{"formula": "hydrogen loss from adsorbed CH3CH2I (CH3CH2I* → CH3CHI* + H*) on the Rh(111) slab carrying 1.9 preadsorbed C5H4Me groups per nm²", "case": "A = 1.57 nm²", "xc": "harmonic transition-state theory on rev-vdW-DF2", "remark": "this method missed its lab check on clean surfaces' barriers; only an estimate, as no saddle converged; further bonds break past the saddle", "log10(kf/s⁻¹) at 200 °C": 7.2, "log10(kf/s⁻¹) at 300 °C": 8.1, "log10(kf/s⁻¹) at 400 °C": 8.7}
{"formula": "N2H4(ads) → NH2NH(ads) + H(ads) on Mo(321) at a Cl precoverage of 7.2 nm⁻²", "case": "A = 1.11 nm²", "xc": "harmonic transition-state theory on r2SCAN+rVV10//rev-vdW-DF2", "remark": "the same calculation in rev-vdW-DF2 missed its lab check on clean surfaces' barriers", "log10(kf/s⁻¹) at 200 °C": 7.9, "log10(kf/s⁻¹) at 300 °C": 8.8, "log10(kf/s⁻¹) at 400 °C": 9.4, "log10(k_rev/s⁻¹) at 300 °C, per site at unit coverages": 2.5}
{"formula": "transfer of one hydrogen atom from SiH2Cl2* to the surface, leaving SiHCl2*, on NiSi(111) (Ni/Si-terminated, 2.6 preadsorbed PF3/nm²)", "case": "A = 1.16 nm²", "xc": "harmonic transition-state theory on RPBE//rev-vdW-DF2", "remark": "the barrier may be too high, as the path starts above the reactants' lowest state; the layer rearranges into a higher form than its reference, and a lower one may exist; the reactant is unbound in this method, so this means little", "log10(kf/s⁻¹) at 200 °C": 0.5, "log10(kf/s⁻¹) at 300 °C": 2.6, "log10(kf/s⁻¹) at 400 °C": 4.0}
{"formula": "the reaction Ir(EtCp)(cod)* → Ir(cyclo[CCH2CH2CHCHCH2CH2CH])(EtCp)* + H* on Ir(211) precovered with 5.5 H per nm²", "case": "1.82 nm² cell, cod: 1,5-cyclooctadiene", "xc": "harmonic transition-state theory on rev-vdW-DF2", "remark": "this method missed its lab check on clean surfaces' barriers; an adsorbate's ring lies on the surface, and has nearly left its metal; the barrier may be far too high, as the path may not begin at the reactant's lowest pose; may be too fast, as any rise to the separated fragments isn't counted", "log10(kf/s⁻¹) at 200 °C": 6.9, "log10(kf/s⁻¹) at 300 °C": 8.0, "log10(kf/s⁻¹) at 400 °C": 8.8}
{"formula": "Si2H6* → SiH3SiH2* + H* on the Si-terminated CoSi2(111) surface with 1.8 PF3/nm² preadsorbed", "case": "A = 1.12 nm²", "xc": "harmonic transition-state theory on rev-vdW-DF2", "remark": "this method missed its lab check on clean surfaces' barriers; the barrier may be far too high, as the top wasn't joined to the reactant; no saddle, as the path falls straight to the products", "log10(kf/s⁻¹) at 200 °C": 8.5, "log10(kf/s⁻¹) at 300 °C": 9.1, "log10(kf/s⁻¹) at 400 °C": 9.5}
{"formula": "reaction RuO(EtCp)* → RuO* + (EtCp)* on Ru(10-15)", "xc": "harmonic transition-state theory on RPBE//rev-vdW-DF2", "remark": "an adsorbate's ring lies on the surface, and has nearly left its metal; the barrier may be too low, as DFT didn't follow the whole path", "log10(kf/s⁻¹) at 200 °C": 10.4, "log10(kf/s⁻¹) at 300 °C": 10.9, "log10(kf/s⁻¹) at 400 °C": 11.2}
{"formula": "surface reaction RuCl2(CO)3(a) → RuCl(CO)3(a) + Cl(a) on the Al termination of RuAl(100) in the presence of 14.9 preadsorbed Al atoms per nm²", "case": "A = 1.07 nm²", "xc": "harmonic transition-state theory on r2SCAN+rVV10//rev-vdW-DF2", "remark": "the same calculation in rev-vdW-DF2 missed its lab check on clean surfaces' barriers; it may split as it lands; the layer is metastable; a lower path, on which other bonds change too, may exist; may be too fast, as any rise to the separated fragments isn't counted", "log10(kf/s⁻¹) at 200 °C": 2.0, "log10(kf/s⁻¹) at 300 °C": 3.9, "log10(kf/s⁻¹) at 400 °C": 5.2}
{"formula": "CH2CH* → CH2C* + H* on the Al-terminated D0₂₃ ZrAl3(110) surface", "xc": "harmonic transition-state theory on RPBE//rev-vdW-DF2", "log10(kf/s⁻¹) at 200 °C": 3.7, "log10(kf/s⁻¹) at 300 °C": 5.3, "log10(kf/s⁻¹) at 400 °C": 6.4, "log10(k_rev/s⁻¹) at 300 °C, per site at unit coverages": 7.3}
{"formula": "Al(C2H5)3I* → Al(C2H5)3* + I* step on the (101) face of Al/Cu-terminated θ-CuAl2", "xc": "harmonic transition-state theory on r2SCAN+rVV10//rev-vdW-DF2", "remark": "the same calculation in rev-vdW-DF2 missed its lab check on barriers; only an estimate, as no saddle converged", "log10(kf/s⁻¹) at 200 °C": 10.4, "log10(kf/s⁻¹) at 300 °C": 10.8, "log10(kf/s⁻¹) at 400 °C": 11.1, "log10(k_rev/s⁻¹) at 300 °C, per site at unit coverages": 5.8}